Calculated properties

GGA-PBE run on Cd1 N2 Si1 (R3m), S atom occupying a N lattice site (4-fold site), substituted fraction x = 1/14 finished: lattice parameter a = 3.218 Å, cell parameter along the c axis = 17.59 Å, mean nearest-neighbor distance dNN of the dopant site = 2.106 Å, volumetric strain based on volume per atom = 4.777 %
GGA-PBE run on Zr3MoN4 (P-6m2) finished: lattice parameter a = 3.109 Å, cell parameter along the c axis = 11.06 Å
GGA-PBEsol run on NbCo2 (Fd-3m), Pt substituting for Co, 1 in 16 finished: lattice parameter a = 6.684 Å, average distance from the dopant site to its 6 nearest neighbors = 2.442 Å, volumetric strain based on volume per atom = 2.154 %
LDA run on Al1 As1 In1 Sb1 (P3m1), Te atom occupying a Sb lattice site, substituted fraction x = 1/9 finished: lattice parameter a = 4.263 Å, cell parameter along the c axis = 7.091 Å, average distance from the dopant site to its 4 nearest neighbors = 2.793 Å, volumetric strain based on volume per atom = 0.203 %